r²SCAN predicts that trigonal Lu$_3$Hf$_2$N$_4$ (P$\bar{3}$m1) has a formation energy from the elements of -1.82 eV/atom.
r²SCAN predicts that LuVO3 (Pnma) has a formation energy from the elements of -3.27 eV/atom.
r²SCAN+rVV10 predicts that monoclinic MgBeSi$_2$N$_4$ (Pc) has a formation energy from the elements of -1.40 eV/atom.
GGA-PBEsol predicts that orthorhombic BaNi$_2$B$_2$ (Cmcm) has a formation energy from the elements of -0.34 eV/atom.
r²SCAN predicts that tetragonal Co$_6$Ga$_2$N (I4/mmm) has a formation energy from the elements of -0.05 eV/atom.
r²SCAN+rVV10 gives triclinic Cs$_6$RbSiAs$_7$S$_{15}$ (P1) a formation energy from the elements of -0.81 eV/atom.
r²SCAN predicts that Ni10Pd5In5N3 (P4/mmm) has a formation energy from the elements of -0.22 eV/atom.
r²SCAN+rVV10 predicts that CsTa8Te12 (No. 2) has a formation energy from the elements of -0.46 eV/atom.
r²SCAN gives LaBi3TeO8 (Cm) a formation energy from the elements of -1.66 eV/atom.
r²SCAN predicts that monoclinic Pr$_3$AsO$_6$ (Cc) has a formation energy from the elements of -3.04 eV/atom.
HSE gives monoclinic Li$_{12}$Nb$_4$O$_{15}$(O$_2$) (Cm) a formation energy from the elements of -2.38 eV/atom.
r²SCAN gives MgGeP2 (I-42d) a formation energy from the elements of -0.40 eV/atom.